Simulation summary

Crystal & Symmetry & System & Theory & Remark & Result \\
\hline
bare Ru(0001) surface & - & reaction C6H17N2Si* + H2O → SiMe2(NMe2)2 + OH* at a full inhibitor layer of bis(dimethylamino)dimethylsilane (bound by SiMe2(NMe2)2 → SiC6H17N2* + ½ H2; 1.9 per nm²), 1.57 nm² cell & r2SCAN+rVV10 & the reference surface relaxed to a lower form & net Bader charge of the reacting C atom at the TS -1.24 e; net Bader charge of the reacting O atom at the TS -1.15 e; net Bader charge of the reacting H atom at the TS 0.47 e \\
AlN(10-10) surface with every top-layer Al capped by one OH and every top-layer N capped by one H & - & reaction O-H* + HfCl4 → O-HfCl3* + HCl (first ligand exchange), 0.93 nm² cell & r2SCAN+rVV10 & - & net Bader charge of the reacting O atom at the saddle point -1.46 e; net Bader charge of the reacting H atom at the saddle point 0.56 e; net Bader charge of the reacting Hf atom at the saddle point 2.54 e; net Bader charge of the reacting Cl atom at the saddle point -0.70 e \\
Al at the Ru(0001)/bcc Ta(110) coincidence interface & - & one solute atom per 0.76 nm², matched at 6:5 surface cells, rotated by 19.5°, Ta strained by 0.2% and -1.8% & GGA-PBEsol & the same calculation in r2SCAN missed its lab check; an idealized interface, with no sites tried inside the Ta; the conductor would break within itself first & Rice-Wang change in work of separation per solute atom, solute on the Ta fracture surface (negative if embrittling) 0.79 eV \\
HfZrO4 & Pc & C on O's site next to interstitial H, polar orthorhombic phase, Hf and Zr in alternate (001) planes, charge -1, on the O site with 2 Hf at 2.12 to 2.24 Å and 2 Zr at 2.15 to 2.26 Å, atom: C with 1 H at 1.10 Å, 2 Hf at 2.18 to 2.20 Å, 2 Zr at 2.20 to 2.22 Å and 6 O at 2.62 to 2.82 Å, part of the defect & PBEsol ΔSCF on r2SCAN geometries & such values missed their lab check & C 1s binding energy minus that of carbon substituting for oxygen in charge state -2 0.98 eV \\
the reaction AlH3(N(CH3)3)* → AlH3* + N(CH3)3* on Al/Ni-terminated NiAl(110) precovered with 1.2 acac per nm² & - & 1.64 nm² cell, acac: acetylacetonate & r2SCAN+rVV10//rev-vdW-DF2 & the same calculation in rev-vdW-DF2 missed its lab check on clean surfaces' barriers; only an estimate, as no saddle converged; the clean surface's cell may differ in width; the clean surface's value is doubtful & TS energy shift, covered minus clean surface, gas-referenced -0.01 eV \\
gas-phase dissociation GeCp2⁻ (rearranged) → GeCp + Cp⁻ & - & - & ωB97M-V//ωB97X-D3(BJ) & not checked against measurements & reaction energy for dissociation at 0 K 1.11 eV \\
Mo Σ7 (321)[-111] symmetric tilt GB (bcc) containing Cu & - & most stable site, one solute atom per 0.93 nm² & r²SCAN & - & shortest Cu–Mo interatomic distance involving the solute 2.51 Å; Bader charge of solute Cu -0.55 e; site volume of the Cu solute from Voronoi tessellation 14.9 Å3 \\
amorphous MoO3 with 4.1 OH per nm² (a model of molybdenum's native oxide) & - & reaction Ru(tmm)(CO)3 → Ru(tmm)(CO)2* + CO (Ru(tmm)(CO)3 = tricarbonyl(trimethylenemethane)ruthenium) at a full inhibitor layer of acetic acid (bound by AcOH + OH* → C2H3O2* + H2O; 4.1 per nm²), 1.46 nm² cell, gas at 10 Pa & transition-state theory on r2SCAN+rVV10 & not checked against measurements; from a constrained structure, not a true saddle; one patch of a glass that a learned potential made; the reference layer relaxed to a lower form; with estimated vibrations & log10 γ (γ = reaction probability per collision) at 250 °C -16.3 \\
gaseous TaCl4I & - & name: tetrachloroiodotantalum & ωB97M-V without VV10//ωB97X-D3(BJ) & not checked against measurements & electronic contribution to the mean static polarizability 20.4 Å3 \\
SiH3N(C(CH3)(NCH(CH3)2))(CH(CH3)2) adsorbed on the Si-terminated CoSi2(111) surface & - & - & rev-vdW-DF2 & this method missed its lab check on binding energies & harmonic-oscillator adsorption free energy at 10 Pa, 200 °C 0.54 eV; harmonic-oscillator adsorption free energy at 10 Pa, 300 °C 0.84 eV; harmonic-oscillator adsorption free energy at 10 Pa, 400 °C 1.14 eV \\
amorphous Al2O3 with 7.2 F per nm² & - & reaction F* + aniline → NHPh* + HF, 1.11 nm² cell, gas at 10 Pa & transition-state theory on HSE06-D3(BJ)//r2SCAN+rVV10 & r2SCAN+rVV10 missed its lab check on sticking probabilities; includes a rearrangement of the surface; one patch of a glass that a learned potential made; the slab has a lower form & Arrhenius activation energy referenced to the adsorbed state at 250 °C 2.15 eV; log10 k_fwd (k_fwd in s⁻¹, adsorbed reactant) at 250 °C -7.8 \\
low-density amorphous structure of InGaZnO4 at 4.75 grams per cubic centimetre & - & In atom (bonded to 5 O at 2.08 to 2.13 Å), defect-free, quenched sample 7 & HSE06 on r2SCAN geometries & such values missed their lab check, which had only other elements; a learned potential made the glass & ¹¹⁵In nuclear quadrupole coupling constant (C_Q) 140 MHz \\
gas-phase dissociative electron attachment e⁻ + Cu(allyl)2 → Cu(allyl)⁻ (rearranged) + allyl & - & - & r2SCAN-D4//ωB97X-D3(BJ) & not checked against measurements & 0 K thermochemical threshold energy 1.01 eV \\
Ir & Fm-3m, no. 225 & one nitrogen atom captured by a single vacancy, N next to 3 Ir, including the vacancy's formation, N taken from N2 gas & RPBE on rescaled r2SCAN geometries & not checked against measurements & E_sol (no ZPE) 3.85 eV; impurity solution energy after r2SCAN zero-point correction 3.87 eV \\
gaseous Mo((CH3)3CN)2Cl2 & - & 10 Pa in 100 Pa of N2 & unimolecular rate theory on CCSD(T)//PBE0-D3(BJ) & the same calculation in ωB97M-V missed its lab check on main-group rates & log10 of the upper limit to the total single-step unimolecular decomposition rate in s⁻¹ at 100 °C -18.0; log10 of the upper limit to the total single-step unimolecular decomposition rate in s⁻¹ at 200 °C -10.0; log10 of the upper limit to the total single-step unimolecular decomposition rate in s⁻¹ at 300 °C -4.7; log10 of the upper limit to the total single-step unimolecular decomposition rate in s⁻¹ at 400 °C -1.0; lower bound on the temperature at which the total one-step unimolecular decomposition rate reaches 0.01 s⁻¹ 370 °C \\
O at 8 atoms per nm² sandwiched by Os2Al3-type Ru2Al3(110) on either side & - & listed from the bottom up, close-packed rows parallel & PBEsol + Landauer transport & the same calculation in r2SCAN missed its lab check on sharp joins of pure metals; an idealized interface; its magnetic state is unsure; a lower structure may exist & Sharvin-corrected specific resistance 6.06 fΩ m²; R̄ 75.9 %; Landauer conductance per unit area 0.1253 ×10¹⁵ S/m² \\